* Ni1 Pt1 Rh1 W1 (I-4m2, No. 119), (100) slab, 9.5 Å thick film: rev-vdW-DF2 electron work function 5.33 eV